Simulation summary

monoclinic Na2BaHgF8 [P2/m] by r2SCAN => energy above the convex hull 60 meV per atom, cohesive energy per atom 3.41 eV/atom, crystal density 4.82 g/cc, DFT+SOC formation energy -2.444 eV/atom
orthorhombic Nb3N [Pnma] by r2SCAN => calculated energy band gap 0.00 eV